Simulation summary

LAK on r2SCAN geometries run on low-density amorphous InGaZnO₄ (4.75 g/cm³), O atom (neighbours In at 2.09 Å (which has 4 O), In at 2.13 Å (4 O), Zn at 2.15 Å (4 O), Zn at 2.16 Å (4 O); 2.55 Å from the defect) at an O vacancy (charge +1; the missing O was bonded to 2 In and 1 Ga; nearest metals Ga at 1.7 Å, In at 2.0 Å, In at 2.3 Å, Ga at 3.3 Å and Zn at 3.8 Å) (remark: not checked against measurements; a learned potential made the glass; this form is never the stable one in HSE06) finished: A_iso(¹⁷O) = -48.0 MHz, ¹⁷O hyperfine principal value (smallest in magnitude) = -36.7 MHz, intermediate-magnitude principal component of the oxygen-17 hyperfine interaction = -37.3 MHz, largest-magnitude principal value of the ¹⁷O hyperfine tensor = -70.1 MHz